First-principles data

According to PBEsol ΔSCF on HSE06 geometries, an Al atom (bonded to 3 N at 1.85 to 1.88 Å; 2.0 Å from the defect's centre; 3.4 Å into the Al0.25Ga0.75N from the interface at the Ga face (0001) of Al0.25Ga0.75N) at an N vacancy (charge +1; 4.0 Å into the Al0.25Ga0.75N from the interface at the Ga face (0001) of Al0.25Ga0.75N) in a stack of Al2O3 on Al0.25Ga0.75N(0001) (remark: atoms' shifts narrowly missed their lab check; one small model of the interface; the glass has partly ordered; the frozen core made Al's shifts 12% off in test molecules) has an Al 2p chemical shift relative to the same atom in the absence of the defect of 0.68 eV, an Al 2p chemical shift due to initial-state effects, relative to the same atom in the defect-free system of 1.05 eV and a final-state term of ΔEB(Al 2p) relative to the same atom in the defect-free model of -0.37 eV.

According to PBEsol ΔSCF on HSE06 geometries, an Al atom (bonded to 3 O at 1.72 to 1.97 Å and 1 Al at 2.57 Å; 2.6 Å from the defect's centre; 0.7 Å into the amorphous Al2O3 from the interface) at an O vacancy with added H (charge -1; 1.4 Å into the amorphous Al2O3 from the interface) in a stack of amorphous Al₂O₃ on an amorphous SiO₂ substrate (remark: atoms' shifts narrowly missed their lab check; one small model of the interface; includes a wider rearrangement of the stack; the frozen core made Al's shifts 12% off in test molecules) has an Al 2p binding energy shift relative to the average inside the defect-free amorphous Al₂O₃ of -0.97 eV, an initial-state component of the Al 2p binding-energy shift, referenced to the average peak position inside the pristine a-Al₂O₃ of -0.61 eV and an Al 2p binding energy shift arising from final-state effects, relative to the average line inside the amorphous Al₂O₃ in the absence of the defect of -0.36 eV.